Computed values

Crystal	Space group	Case	Method	Remark	Result
Ge<sub>7</sub>Si	C2/m, no. 12	+0.5% equibiaxial strain in (001)	PET-OMAD-S (machine-learned potential)	-	E<sub>strain</sub> 0.527 meV per atom; mean in-plane stress σ<sub>∥</sub> (positive = tensile) 0.731 GPa
Ti<sub>3</sub>ZrSi<sub>4</sub>	Pmmm, no. 47	+1.6% equibiaxial strain in (010)	PBEsol	-	volume 15.1 Å³/atom
AlNbO<sub>4</sub>	Cmmm, no. 65	+2.4% biaxial strain in (010), no Poisson relaxation	GW (G0W0@PBE)	-	calculated minimum direct band gap 2.855 eV
HgZn<sub>5</sub>S<sub>4</sub>Se<sub>2</sub>	Cm, no. 8	-	PBE	-	volume 22.3 Å³/atom
Nd<sub>4</sub>NiIn	F-43m, no. 216	-	PBE	-	unit-cell parameter a 14.00 angstrom
In<sub>5</sub>AlN<sub>6</sub>	P31m, no. 157	-	LDA	-	volume 14.2 Å³/atom
Re2MoO9	Cmmm	-	PW91	doubtful	density of states within about 0.4 eV of the Fermi energy 0.297 states/eV per atom
AgCrTe<sub>2</sub>	R3m, no. 160	+3% equibiaxial strain in (0001)	PBE	-	lattice strain perpendicular to the (0001) planes -2.617 %
BiCoO<sub>3</sub>	R3c, no. 161	-2% equibiaxial strain in (0001)	PBEsol	doubtful: the average over energy may be far from the value at the Fermi level itself, and can even change the other way	density of states within about 0.2 eV of the Fermi energy 0.343 states/eV per atom
Mg<sub>3</sub>ZnO<sub>4</sub>	Pm-3m, no. 221	+0.5% [110] uniaxial strain	PBE+D3	-	E<sub>strain</sub> 0.206 meV per atom; σ<sub>uniaxial</sub> (tensile > 0) 1.342 GPa
NaGeNO	Pca2<sub>1</sub>, no. 29	under +3% shear between [001] and [010]	PBE	-	m<sub>e</sub>* 0.33 m₀
Zr10AlGaSi6	P-31m	-	PET-MAD-S 1.6 (machine-learned potential)	without LO-TO splitting	highest optical phonon frequency at Γ 372 cm-1